Simulation summary

| Crystal | Symmetry | Case | Method | Remark | Result |
|---|---|---|---|---|---|
| nitrogen incorporated in place of oxygen in an amorphous Ga-Zn-O network (Ga-to-Zn ratio of 1 to 2) | - | threefold O site in the pristine host with Ga at 1.77 Å and Zn at 1.90 and 1.96 Å, EF = EC, ½N2 and ½O2 as references | DD-PBE0 | a learned potential made the glass; not checked against measurements, and a related check on crystals missed; a single hole may be bound too weakly; one site in one model | formation energy (charge 0) 4.60 eV |
| α-cristobalite SiO2(101) surface with a single-silanol density of 4.9 nm⁻² | - | reaction O-SbBr2* + H2O → O-SbBr(OH)* + HBr (co-reactant's ligand exchange; following O-H* + SbBr3 → O-SbBr2* + HBr; the grafted Sb is bonded to one O of the surface), in-plane supercell area 1.63 nm² | transition-state theory on rev-vdW-DF2//r²SCAN+rVV10 | r2SCAN+rVV10 missed its lab check on barriers; a barrierless path may exist; a lower path may exist; the products lie above the transition state | log10 of the rate constant of crossing the barrier in s⁻¹ (from the adsorbed state, 300 °C) 5.5; log10 of the rate constant of crossing the barrier in s⁻¹ (from the adsorbed state, 400 °C) 6.4 |
| bixbyite In2O3 | Ia-3 | substitutional N on the O site, total magnetic moment 1 μB for q = +2 and 0 μB for q = +1 | HISS | one charge is never the lowest (negative U); such barriers missed their lab check, and real ones can be far lower | classical capture barrier from the configuration-coordinate curves (electron capture at charge +2) 0.00 eV; Marcus capture barrier (electron capture at charge +2) 0.00 eV |
| surface reaction CH3C(CH)NC(CH2)NC(CH2)CH2* → CH3C(C)NC(CH2)NC(CH2)CH2* + H* over η2-CuAl(001) (Al/Cu termination, b < c < a setting) | - | - | harmonic transition-state theory on optB88-vdW//rev-vdW-DF2 | the same calculation in rev-vdW-DF2 missed its lab check on barriers | log10 of the forward rate constant in s⁻¹ (200 °C) -1.2; log10 of the forward rate constant in s⁻¹ (300 °C) 1.3; log10 of the forward rate constant in s⁻¹ (400 °C) 3.0; log10 of the backward rate constant in s⁻¹ (300 °C, per site at unit coverages) 4.2 |
| amorphous InZnO_x (In/Zn = 1/2) | - | Zn atom (bonded to 4 O; 3.44 Å from the defect) at interstitial H (charge -1; as H on metal; nearest metals Zn at 1.6 Å, Zn at 1.8 Å, Zn at 2.5 Å, In at 2.9 Å and Zn at 3.3 Å) | HSE06 on r²SCAN geometries | such values missed their lab check; a learned potential made the glass; usually not the lowest form at this charge | quadrupole coupling C_Q of ⁶⁷Zn 20.5 MHz |
| clean rhodium (111) surface | - | ordered monolayer of the amine C18H39N (R-NH2 → RNH2*, R = octadecyl), 4.6 molecules/nm², 2 per cell | rev-vdW-DF2 | - | number of gauche bonds in the tails 0 per cell; mean number of bonds to the surface 1 per molecule; mean bond length from the molecule's N to the surface's Rh 2.17 Å |
| monoclinic HfO2(010) between TiN(001) electrodes with 7.5 more O per nm² | - | N atom (bonded to 1 N at 1.40 Å and 3 Ti at 2.00 to 2.08 Å; bonded to the added N; in the electrode's outer plane) at interstitial N (in the electrode's outer plane) in a stack | r²SCAN ΔSCF | atoms' shifts narrowly missed their lab check; one small model of the interface; includes a wider rearrangement of the stack | core-level N 1s binding-energy shift (relative to the same atom without the defect) 1.18 eV |
| ferroelectric orthorhombic HfO2 | - | substitutional C on the O site paired with substitutional N on the O site, charge 0, spin 1/2, on the O site with 4 Hf at a mean 2.18 Å and the O site with 4 Hf at a mean 2.18 Å, about C1 symmetry, nucleus: N with 1 C at 1.45 Å and 4 Hf at 2.13 to 2.53 Å, part of the defect, 1.45 Å from the atom with the most spin | HSE06 | the electron may be partly the host's own; the sign means little, as η is near 1 | quadrupole coupling eQVzz/h of ¹⁴N -2.72 MHz; field-gradient asymmetry η 0.97 |